Computed values

dicobalt silicide (No. 62), randomly distributed substitutional Si on Co sites, 6.2 per 100 lattice sites, or 9% of the Co sites, begun with parallel moments by PBEsol → shortest Si–Si distance 2.34 Å, shortest Si–Co distance 2.17 Å, shortest Co–Co distance 2.39 Å